{"formula": "CdZnSeTe", "sg": "P3m1", "xc": "Stillinger-Weber (force field)", "V/N [Å³/atom]": 27.8}